Simulation summary

Q: What does PBEsol + Kubo-Greenwood give for random substitution of scandium by niobium in scandium trialuminide (Al$_3$Sc) (space group Pm$\bar{3}$m) (12.0 per 100 lattice sites, or 48% of the Sc sites, atoms at rest, averaged over directions)?
A: The residual (zero-temperature) resistivity is 43.0 μΩ-cm and the ratio of residual resistivity ρ$_0$ to defect content is 3.6 μΩ cm per % of sites.

Q: What does r2SCAN on r2SCAN+rVV10 geometries give for reacted SiH2I2 (split into H2ISi (on O) and I (on La)) on hydroxyl-terminated hexagonal La$_2$O$_3$(0001) with a surface OH density of 10.0 nm⁻² (coverage 0.83 per nm²) (remark: one of several forms of this termination; the surface is metastable, as it has a lower form; other products may be lower)?
A: The vacuum level with the adsorbate relative to that of the adsorbate-free surface is 1.52 eV.

Q: What does B2GP-PLYP-D3(BJ)//ωB97X-D3(BJ) give for the gas-phase ion-pair formation e⁻ + NbCl4(OiPr) → NbCl3(OiPr)⁺ + Cl⁻ + e⁻ (remark: not checked against measurements)?
A: The thermodynamic energy threshold E$_{thr}$ at 0 K is 6.50 eV.

Task: estimate the r2SCAN+rVV10 result for a Na interstitial defect (Na$_{\mathrm{i}}$) in ordered Mg$_{0.75}$Cd$_{0.25}$Te (space group P$\bar{4}$3m) (an ordered alloy) (remark: the guest may have taken a host atom's site; this charge state isn't settled).
Answer: minimum Na–Te interatomic distance in charge state -1 2.85 angstrom